Simulation summary

[r2SCAN] IrCoCuS₄ (Imma): CIE L* = 69, a* value = -3, CIELAB b* = 6, chroma (C*ab) = 7
[HSE06] OsPbBr₆ (C2/c): calculated direct band gap = 1.52 eV
[r²SCAN+U+rVV10] Tl₂FeSe₂O₆ (C2/m): average spin moment ms per Fe site including the moments it induces = 4 μB
[r²SCAN+rVV10] Hg₂O₄N (P2₁/c): average electron effective mass = 0.77 m_e